First-principles data

LaNi₄Zn (P6̄m2) | DFT (PBEsol) | density of states N(E) averaged over approximately EF ± 0.2 eV: 0.735 states/eV per atom
Cu3Au-type Pt₃Mn | DFT (r2SCAN) | density of states N(E) averaged over approximately EF ± 0.2 eV: 0.681 states/eV per atom | average band velocity magnitude at EF: 4.703 10⁵ m/s | spin polarization near the Fermi level: 16.03 % | largest local magnetic moment (spin contribution): 4.056 μ_B [experiment: ordered moment = 3.6 μB (Cu3Au type, for Mn, 77 K, neutron diffraction and magnetization)]
ZrTe₂ (P3̄m1), +1% biaxial strain parallel to (0001), zero out-of-plane strain | PBE+D3(BJ) | density of states N(E) averaged over approximately EF ± 0.2 eV: 0.323 states/eV per atom | average band velocity magnitude at EF: 5.141 10⁵ m/s | E_strained − E_unstrained: 1.306 meV per atom | mean biaxial stress (tension positive): 0.909 GPa
PbTiS3 (Pm-3m), at 3 GPa | PW91 | density of states N(E) averaged over approximately EF ± 0.2 eV: 0.302 states/eV per atom
ReMoS₂Se₂ (Pm) | PBE+D3(BJ) | density of states N(E) averaged over approximately EF ± 0.2 eV: 0.454 states/eV per atom
FeCoB₂ (I4̄m2) | DFT (PBEsol) | density of states N(E) averaged over approximately EF ± 0.2 eV: 0.557 states/eV per atom | spin polarization near the Fermi level: -43.26 % | largest local magnetic moment (spin contribution): 1.419 μ_B
MoAg (P4/nmm) | DFT (PBE) | density of states N(E) averaged over approximately EF ± 0.2 eV: 0.860 states/eV per atom | average band velocity magnitude at EF: 3.886 10⁵ m/s | ħω_p (directional average): 5.271 eV | ab-plane unscreened plasma frequency: 5.272 eV | ħω_p,c: 5.269 eV | mean ρ0 × λ over crystal directions: 9.403 10⁻¹⁶ Ω m²
Nb3Mo3C4 (P4mm), -0.8% biaxial strain in the (001) plane | DFT (PBEsol) | density of states N(E) averaged over approximately EF ± 0.2 eV: 0.481 states/eV per atom | E_strained − E_unstrained: 3.292 meV per atom | mean biaxial stress (tension positive): -5.265 GPa
ZrTiC2 (Pmmn) | optB88-vdW | density of states N(E) averaged over approximately EF ± 0.2 eV: 0.149 states/eV per atom
Ru₂CuNi (Pmmm) | LAK | density of states N(E) averaged over approximately EF ± 0.2 eV: 0.999 states/eV per atom | average band velocity magnitude at EF: 3.745 10⁵ m/s
MnP-type NiSi (Pnma), +1.6% (001) biaxial strain | DFT (LDA) | density of states N(E) averaged over approximately EF ± 0.2 eV: 0.243 states/eV per atom
bcc W | WC | density of states N(E) averaged over approximately EF ± 0.2 eV: 0.452 states/eV per atom | average band velocity magnitude at EF: 8.191 10⁵ m/s | Hill-averaged shear modulus GH: 154.0 GPa | Young's modulus (Voigt–Reuss–Hill average): 398.5 GPa | elastic stiffness c11: 538.8 GPa | elastic stiffness c12: 213.7 GPa [experiment: shear modulus = 150 GPa (approximate), Young's modulus = 400 GPa (bcc), C11 = 523.3 GPa (single crystal, 300 K, adiabatic), C12 = 198 GPa (cubic, single crystal, 293 K)]